DFT results

TaRhBa2O6 (space group P63/mmc) was studied in r2SCAN meta-GGA, where its Fröhlich coupling constant α for holes equals 5.51 and its ⟨ħω_LO⟩ equals 56 meV. Np3CaK4O12 (space group Im-3m) was studied in r2SCAN meta-GGA, where its phonon cutoff frequency equals 792 1/cm, its phonon band centre equals 266 1/cm, its first-moment Debye temperature equals 510 K, its max. phononic bandgap width equals 0 1/cm, its zero-point vibrational energy equals 49.4 meV/atom and its cv at 298 K equals 0.385 kJ/(kg K). Ruddlesden–Popper Ru3Sr4O10 (space group Cmce) was studied in r2SCAN meta-GGA, where its phonon free energy at 50 K equals 55 meV/atom, its phonon free energy at 100 K equals 53 meV/atom, its phonon free energy at 200 K equals 42 meV/atom, its phonon free energy at 298 K equals 22 meV/atom, its phonon free energy at 600 K equals -77 meV/atom and its phonon free energy at 1000 K equals -265 meV/atom. SnGaInO5 (space group P2/m) was studied in r2SCAN meta-GGA, where its electronic contribution to the dielectric constant equals 3.80, its ionic part of the relative permittivity equals 5.97, its refr. index equals 1.95, its Δn equals 0.089, its optical reflectivity at photon energies below Eg equals 0.104 and its high-frequency polarizability α∞ equals 11.8 Å³ per formula unit. Ca[B(OH)4]2 (space group P-1) was studied in r2SCAN and r2SCAN+rVV10, where its electronic contribution to the dielectric constant equals 2.56, its ionic part of the relative permittivity equals 3.85, its refr. index equals 1.60, its Δn equals 0.031, its optical reflectivity at photon energies below Eg equals 0.053 and its high-frequency polarizability α∞ equals 11.5 Å³ per formula unit. Measurements on Ca[B(OH)4]2 (P-1) find a refractive index of 1.572 (frolovite, at 589 nm). Holes in V2Ta2SrO11 (space group Cm) was studied in HSE06 + SOC, where its thermopower at 300 K for a doping level of 1e+18 cm⁻³ equals 657 uV/K, its thermopower at 300 K for a doping level of 1e+19 cm⁻³ equals 459 uV/K, its thermopower at 300 K for a doping level of 1e+20 cm⁻³ equals 264 uV/K and its thermopower at 300 K for a doping level of 1e+21 cm⁻³ equals 106 uV/K. Within r2SCAN + SOC, holes in Ag3GaP2O8 (space group C2/m) is found to have a maximum power factor per unit relaxation time (PF/τ) at 300 K of 15 ×10¹⁰ W/(m K² s), a maximum power factor per unit relaxation time (PF/τ) at 600 K of 14 ×10¹⁰ W/(m K² s) and a maximum power factor per unit relaxation time (PF/τ) at 900 K of 12 ×10¹⁰ W/(m K² s). GaLaTeO6 (space group P-31c) was studied in r2SCAN meta-GGA, where its √⟨u²⟩ per Cartesian component for La at 298 K equals 0.080 Å, its √⟨u²⟩ per Cartesian component for Ga at 298 K equals 0.071 Å, its √⟨u²⟩ per Cartesian component for Te at 298 K equals 0.061 Å and its √⟨u²⟩ per Cartesian component for O at 298 K equals 0.086 Å. Within HSE06 + SOC, electron carriers in AuCoSe2 (space group R-3m) is found to have a thermopower at 900 K for a doping level of 1e+18 cm⁻³ of -97 uV/K, a thermopower at 900 K for a doping level of 1e+19 cm⁻³ of -227 uV/K, a thermopower at 900 K for a doping level of 1e+20 cm⁻³ of -314 uV/K and a thermopower at 900 K for a doping level of 1e+21 cm⁻³ of -155 uV/K. Within r2SCAN+rVV10, Pt2Te3 (space group R-3m) is found to have a dω/dP of the highest-frequency phonon of 2.3 cm-1/GPa, a Grüneisen constant of the highest-frequency vibration of 0.67, a lowest mode gamma of vibrations at 50 cm-1 or higher of 0.1 and a B0 of 52 GPa. Holes in Mo3InSe3 (space group P63/m) was studied in r2SCAN + SOC (remark: The undoped crystal's own electrons and holes change the coefficient by 10 μV/K or more up to 10²⁰ per cm³ at 300 K, up to 10²⁰ at 600 K and up to 10²⁰ at 900 K, and the second set's often at heavier doping and lower temperature too. Those values, of which some even have their sign reversed, hang on the overlap, and on giving electrons and holes the same relaxation time. r2SCAN can close a real gap. HSE06 gives these bands no gap), where its thermopower at 900 K for a doping level of 1e+18 cm⁻³ equals -3 uV/K, its thermopower at 900 K for a doping level of 1e+19 cm⁻³ equals -3 uV/K, its thermopower at 900 K for a doping level of 1e+20 cm⁻³ equals -5 uV/K and its thermopower at 900 K for a doping level of 1e+21 cm⁻³ equals -18 uV/K. Within r2SCAN+U, Mn2ZnO6 (space group P-31m) is found to have a √⟨u²⟩ per Cartesian component for Zn at 0 K of 0.044 Å, a √⟨u²⟩ per Cartesian component for Mn at 0 K of 0.039 Å and a √⟨u²⟩ per Cartesian component for O at 0 K of 0.056 Å. Within HSE06 + SOC, Y3Cu3Sb4 (space group I-43d) is found to have an intrinsic σ/τ at 300 K of 0.00014 ×10¹⁸ per Ω m s, an intrinsic σ/τ at 600 K of 0.052 ×10¹⁸ per Ω m s and an intrinsic σ/τ at 900 K of 0.44 ×10¹⁸ per Ω m s. Electron carriers in wurtzite cadmium telluride (space group P63mc) was studied in r2SCAN + SOC, where its thermopower at 900 K for a doping level of 1e+18 cm⁻³ equals -345 uV/K and its thermopower at 900 K for a doping level of 1e+19 cm⁻³ equals -166 uV/K. Within HSE06 hybrid DFT, the As 3d5/2 core level of CaAl2Si2-type BaMg2As2 (space group P-3m1) is found to have a VBM-referenced binding energy (BE) of 39.01 eV. ScCd3 (space group P63/mmc) was studied in r2SCAN meta-GGA, where its TCR at 300 K equals 0.35 % per K, its electrical resistivity at 77 K equals 3.6 μΩ·cm, its ρ_wire (8 nm, 300 K, best of three axes) equals 34 μΩ·cm, its 300 K current-weighted mean free path of conduction electrons equals 8.3 nm, its transport relaxation time τtr (Drude model, 300 K) equals 13 fs and its κe (Wiedemann–Franz, 300 K) equals 39 W m⁻¹ K⁻¹. Within r2SCAN+U and PBEsol+U, Fe2GeO4 (iron orthogermanate) (space group I41/a) is found to have a frequency of the highest polar LO mode of 743 1/cm. Within r2SCAN meta-GGA, α-triphosphorus pentanitride (space group C2/c) (T = 300 K) is found to have a median mean free path of heat carriers of 9.4 nm, a median phonon group velocity (heat-carrying modes) of 4.5 km s⁻¹ and a median phonon lifetime (heat-carrying modes) of 2.3 ps. Within r2SCAN meta-GGA, HfF4 (hafnium tetrafluoride) (space group P21/c) is found to have a √⟨u²⟩ per Cartesian component for Hf at 298 K of 0.059 Å and a √⟨u²⟩ per Cartesian component for F at 298 K of 0.093 Å. Holes in ZrCa2O4 (space group Pbam) was studied in HSE06 + SOC, where its maximum power factor per unit relaxation time (PF/τ) at 300 K equals 14 ×10¹⁰ W/(m K² s), its maximum power factor per unit relaxation time (PF/τ) at 600 K equals 24 ×10¹⁰ W/(m K² s) and its maximum power factor per unit relaxation time (PF/τ) at 900 K equals 28 ×10¹⁰ W/(m K² s). La2GeI2 (space group P-3m1) was studied in r2SCAN and r2SCAN+rVV10, where its static relative permittivity equals 25.7. Ba3MnSn2O9 (space group P-3m1) (at 300 K) was studied in r2SCAN+U, where its 100 × F_cubic/F_harmonic at classical thermal displacements equals 16, its four-phonon share of heat-carrying phonon scattering in per cent equals 6 and its wave-like tunneling share of κL in percent equals 7. Within r2SCAN meta-GGA, Ru2SbAs3 (space group Pm) (remark: signs depend on the cell's orientation) is found to have an e11 of -0.12 C/m2, an e12 of 0.01 C/m2, an e13 of -0.01 C/m2, an e15 of 0.01 C/m2, an e24 of 0.01 C/m2 and an e26 of -0.21 C/m2. CuLaBaTe2Se (space group Cmcm) was studied in r2SCAN+rVV10, where its averaged Ba self-IFC equals 56 N/m, its averaged La self-IFC equals 115 N/m, its averaged Cu self-IFC equals 37 N/m, its averaged Te self-IFC equals 84 N/m and its averaged Se self-IFC equals 86 N/m.